First-principles data

monoclinic HfO2 (P21/c), Ba on Hf's site next to F on O's site, on the O site with 3 Hf neighbours at a mean 2.08 Å, net spin 1 μB at charge 0 and 0 μB at charge -1
functional: HSE06
remark: one charge is never the lowest (negative U); such energies were too low in their lab check
vertical emission energy if radiative (electron capture at charge 0): 2.73 eV
vertical photoionization energy (electron release from charge -1): 5.56 eV

wurtzite aluminium nitride, Pt_Al center, total magnetization (μB): 1 for q = -2, 0 for q = -3
functional: DD-r2SCAN
remark: such values missed their lab check
vertical emission energy if radiative (electron capture at charge -2): 0.79 eV
vertical photoionization energy (electron release from charge -3): 2.84 eV
vertical emission energy if radiative (hole capture at charge -3): 3.80 eV
vertical photoionization energy (hole release from charge -2): 5.86 eV

anatase titanium(IV) oxide, Co_Ti center, spin magnetic moments of 1 and 2 μB in charge states 0 and -1, respectively, metastable in charge state -1
functional: r2SCAN
remark: the same atoms are lower as another defect; a lower electronic state was found; such energies were too low in their lab check
vertical emission energy if radiative (electron capture at charge 0): 0.35 eV
vertical photoionization energy (electron release from charge -1): 1.96 eV

alpha-aluminum(III) oxide, Ptᵢ center, total magnetization (μB): 1 for q = +3, 0 for q = +2
functional: r2SCAN
remark: the same atoms are lower as another defect; a lower electronic state was found; such energies were too low in their lab check
vertical emission energy if radiative (electron capture at charge +3): 3.48 eV
vertical photoionization energy (electron release from charge +2): 6.59 eV
vertical emission energy if radiative (hole capture at charge +2): 0.56 eV
vertical photoionization energy (hole release from charge +3): 3.67 eV

diamond cubic elemental silicon, Clᵢ–As_Si, spin magnetic moments of 1 and 0 μB in charge states +1 and 0, respectively, metastable in charge state 0
functional: DD-r2SCAN
remark: one charge is never the lowest (negative U); such values missed their lab check
vertical emission energy if radiative (electron capture at charge +1): 0.15 eV
vertical photoionization energy (electron release from charge 0): 0.65 eV
vertical emission energy if radiative (hole capture at charge 0): 0.50 eV
vertical photoionization energy (hole release from charge +1): 1.00 eV

monoclinic ZrO2 (P21/c), interstitial Zr, net spin 0 μB at charge +4 and 1 μB at charge +3
functional: r2SCAN
remark: the host also self-traps holes; such energies were too low in their lab check
vertical emission energy if radiative (hole capture at charge +3): 1.41 eV
vertical photoionization energy (hole release from charge +4): 2.97 eV

4H-carborundum, Cᵢ–S_C, k-type C site, M = 1 μB (q = +3), M = 0 μB (q = +2), metastable structure at q = +2
functional: r2SCAN
remark: the pair isn't bound at some charges; such energies were too low in their lab check
vertical emission energy if radiative (electron capture at charge +3): 1.58 eV
vertical photoionization energy (hole release from charge +3): 1.03 eV

rutile germanium(IV) oxide, N_O center, spin magnetic moments of 1 and 0 μB in charge states +2 and +1, respectively, metastable in charge state +2
functional: r2SCAN
remark: one charge is never the lowest (negative U); one charge would lose its carrier to a band; such energies were too low in their lab check
vertical emission energy if radiative (electron capture at charge +2): 0.88 eV
vertical photoionization energy (hole release from charge +2): 1.63 eV